Simulation summary

W (No. 229), hafnium replacing tungsten at the pure screw (1/2)⟨111⟩ dislocation, slip vector 1/2⟨111⟩, line sense along ⟨111⟩, one defect per 8.2 Å of dislocation length; DFT-PBEsol; dNN(Hf) at the dislocation core 2.72 Å; Löwdin charge on Hf at the dislocation core -0.13 e; distance from the dislocation core center to the most stable site 1.5 Å; excess Voronoi cell volume at its preferred segregation site in the solute-free core 3.4 %